Simulation summary

Task: estimate the G0W0@ωB97X-D3(BJ)//ωB97X-D3(BJ) result for gaseous ZnEtF (name: ethylfluorozinc) (remark: not checked against measurements).
Answer: binding energy of occupied level 2 (counted from the highest, with levels of like energy grouped) 12.9 eV, binding energy of occupied level 3 (counted from the highest, with levels of like energy grouped) 13.0 eV, binding energy of occupied level 4 (counted from the highest, with levels of like energy grouped) 13.2 eV, binding energy of occupied level 5 (counted from the highest, with levels of like energy grouped) 13.4 eV, binding energy of occupied level 6 (counted from the highest, with levels of like energy grouped) 13.7 eV and binding energy of occupied level 7 (counted from the highest, with levels of like energy grouped) 14.9 eV

Q: What does G0W0@ωB97X-D3(BJ)//ωB97X-D3(BJ) give for gaseous Al(vinyl)Cl2 (name: dichloro(vinyl)aluminium) (remark: not checked against measurements)?
A: The binding energy of occupied level 2 (counted from the highest, with levels of like energy grouped) is 11.4 eV, the binding energy of occupied level 3 (counted from the highest, with levels of like energy grouped) is 11.9 eV, the binding energy of occupied level 4 (counted from the highest, with levels of like energy grouped) is 12.2 eV, the binding energy of occupied level 5 (counted from the highest, with levels of like energy grouped) is 12.7 eV, the binding energy of occupied level 6 (counted from the highest, with levels of like energy grouped) is 13.5 eV and the binding energy of occupied level 7 (counted from the highest, with levels of like energy grouped) is 14.5 eV.

Q: What does G0W0@ωB97X-D3(BJ)//ωB97X-D3(BJ) give for gaseous TeH(vinyl) (name: hydrido(vinyl)tellurium) (remark: not checked against measurements)?
A: The binding energy of occupied level 2 (counted from the highest, with levels of like energy grouped) is 10.7 eV, the binding energy of occupied level 3 (counted from the highest, with levels of like energy grouped) is 11.2 eV, the binding energy of occupied level 4 (counted from the highest, with levels of like energy grouped) is 12.6 eV, the binding energy of occupied level 5 (counted from the highest, with levels of like energy grouped) is 14.6 eV, the binding energy of occupied level 6 (counted from the highest, with levels of like energy grouped) is 16.0 eV and the binding energy of occupied level 7 (counted from the highest, with levels of like energy grouped) is 18.5 eV.

Q: What does G0W0@ωB97X-D3(BJ)//ωB97X-D3(BJ) give for gaseous ZnHI (name: hydridoiodozinc) (remark: not checked against measurements)?
A: The binding energy of occupied level 2 (counted from the highest, with levels of like energy grouped) is 11.0 eV, the binding energy of occupied level 3 (counted from the highest, with levels of like energy grouped) is 12.8 eV, the binding energy of occupied level 4 (counted from the highest, with levels of like energy grouped) is 18.0 eV, the binding energy of occupied level 5 (counted from the highest, with levels of like energy grouped) is 18.1 eV and the binding energy of occupied level 6 (counted from the highest, with levels of like energy grouped) is 20.9 eV.

Q: What does G0W0@ωB97X-D3(BJ)//ωB97X-D3(BJ) give for gaseous GaMe(NMe3) (name: methyl(trimethylamine)gallium) (remark: not checked against measurements)?
A: The binding energy of occupied level 2 (counted from the highest, with levels of like energy grouped) is 9.5 eV, the binding energy of occupied level 3 (counted from the highest, with levels of like energy grouped) is 12.1 eV, the binding energy of occupied level 4 (counted from the highest, with levels of like energy grouped) is 12.9 eV, the binding energy of occupied level 5 (counted from the highest, with levels of like energy grouped) is 13.5 eV, the binding energy of occupied level 6 (counted from the highest, with levels of like energy grouped) is 13.8 eV and the binding energy of occupied level 7 (counted from the highest, with levels of like energy grouped) is 14.6 eV.

Task: estimate the G0W0@ωB97X-D3(BJ)//ωB97X-D3(BJ) result for gaseous In(dmp) (name: (3-dimethylaminopropyl)indium) (remark: not checked against measurements).
Answer: binding energy of occupied level 2 (counted from the highest, with levels of like energy grouped) 9.0 eV, binding energy of occupied level 3 (counted from the highest, with levels of like energy grouped) 11.1 eV, binding energy of occupied level 4 (counted from the highest, with levels of like energy grouped) 11.6 eV, binding energy of occupied level 5 (counted from the highest, with levels of like energy grouped) 11.9 eV, binding energy of occupied level 6 (counted from the highest, with levels of like energy grouped) 12.9 eV and binding energy of occupied level 7 (counted from the highest, with levels of like energy grouped) 13.1 eV

Q: What does G0W0@ωB97X-D3(BJ)//ωB97X-D3(BJ) give for gaseous Ga(MeCp)Me2 (name: dimethyl(methylcyclopentadienyl)gallium) (remark: not checked against measurements)?
A: The binding energy of occupied level 2 (counted from the highest, with levels of like energy grouped) is 8.4 eV, the binding energy of occupied level 3 (counted from the highest, with levels of like energy grouped) is 9.9 eV, the binding energy of occupied level 4 (counted from the highest, with levels of like energy grouped) is 11.4 eV, the binding energy of occupied level 5 (counted from the highest, with levels of like energy grouped) is 12.3 eV, the binding energy of occupied level 6 (counted from the highest, with levels of like energy grouped) is 12.5 eV and the binding energy of occupied level 7 (counted from the highest, with levels of like energy grouped) is 13.2 eV.

Q: What does G0W0@ωB97X-D3(BJ)//ωB97X-D3(BJ) give for gaseous Sn(hmds)(OH) (name: (bis(trimethylsilyl)amido)(hydroxo)tin) (remark: not checked against measurements)?
A: The binding energy of occupied level 2 (counted from the highest, with levels of like energy grouped) is 9.1 eV, the binding energy of occupied level 3 (counted from the highest, with levels of like energy grouped) is 10.5 eV, the binding energy of occupied level 4 (counted from the highest, with levels of like energy grouped) is 10.6 eV, the binding energy of occupied level 5 (counted from the highest, with levels of like energy grouped) is 11.0 eV, the binding energy of occupied level 6 (counted from the highest, with levels of like energy grouped) is 11.4 eV and the binding energy of occupied level 7 (counted from the highest, with levels of like energy grouped) is 11.6 eV.